DFT results

[GGA-PBEsol] ordered VTa0.5Nb0.5C2 in P4/mmm: min. optical phonon freq. at Γ (imag. as negative) = 124.3 cm^-1
[HSE06@PBE] InBN2 in P-4m2, (110) biaxial strain, ε = +1%: calculated smallest direct gap = 1.855 eV
[GGA-PBEsol] ordered Ta0.5Nb0.5N in P-3m1: ΔHf = -1.29 eV/atom
[PET-OMat-S (machine-learned potential)] BN in F-43m, (111) biaxial strain, ε = +2%: energy relative to the unstrained structure = 14.08 meV per atom, avg. in-plane stress (+ = tension) = 18.31 GPa